Computed values

| Compound | Symmetry | System | experimental value | Method | Result |
|---|---|---|---|---|---|
| BiIn | F-43m, No. 216 | (331) face | - | r2SCAN+rVV10 | surface formation energy 0.52 J m-2 |
| NW2 | P6_3/mmc, No. 194 | (0001) face | - | r2SCAN+rVV10 | surface formation energy 2.92 J m-2 |
| O8SnTi3 | P2, No. 3 | - | - | MPB, on r2SCAN with the gap of HSE06 | minimum wavelength for anomalous GVD in a waveguide 654 nm |
| Pd3Te4 | P-3m1, No. 164 | spin-orbit: if heavy | Pd1.5Te2 (alloy): superconducting temperature 2.21 K | Eliashberg theory (on r2SCAN's linear response, with PBEsol's spin-orbit correction) | superconducting transition temperature from isotropic Eliashberg theory 1.8 K; anisotropic Eliashberg Tc (r2SCAN, with any spin-orbit correction) 2.0 K; EPC constant λ 0.63; logarithmic average phonon frequency ω_log in r2SCAN, including any spin-orbit correction 9.3 meV; γ (r2SCAN, with SOC correction if any) 13.44 mJ/(mol K²); r2SCAN London penetration depth λL in the clean limit, including any SOC correction 57 nm |
| LiHg2GaS4 | I-42m | - | - | r²SCAN | shear modulus 18 GPa; Young's modulus (Y) 49 GPa |
| Magnéli phase O9V5 | - | - | - | r2SCAN+U | density ρ 4.67 g/cm3; energy relative to competing phases 3 meV per atom; density of states at the Fermi level 0.12 per eV per atom |
| Li2Pd5Th | I4/mmm, No. 139 | - | - | r²SCAN | density ρ 10.25 g/cm3; energy relative to competing phases -10 meV per atom; cohesive energy Ec 4.38 eV/atom; density of states at the Fermi level 0.25 per eV per atom |
| SrCu2O2 | I41/amd | - | - | HSE | HSE06 BTE lattice thermal conductivity κL in the best-conducting direction at 300 K 2.43 W/m·K |
| BPt8Y2 | Amm2, No. 38 | (140) face | - | r²SCAN | surface formation energy 1.57 J m-2 |
| Ba4Bi3O12Sr | Im-3m, No. 229 | - | - | r²SCAN | magnetization M 0.00 μ_B/atom |
| GeNi4Si3 | P2_1/m, No. 11 | - | - | r²SCAN | spectral width of the hyperbolic region 0.00 eV; C* 5; L* value 77.4; colour coordinate a* -2; yellowness (b*) 5; plasma energy (minimum over polarisation directions) 4.69 eV |
| Ge3Ni4Si | P2_1/m, No. 11 | (001) face, spin polarisation off | - | r²SCAN | vacuum work function 4.54 eV |